Simulation summary

BaZnIn3 [I4mm]; DFT-r2SCAN; density: 6.623 g/cm³; average nearest-neighbor distance: 2.933 Å; lattice parameter along the a axis: 4.779 Å; c-axis length: 12.02 Å; mean first-shell distance at the In site: 2.921 Å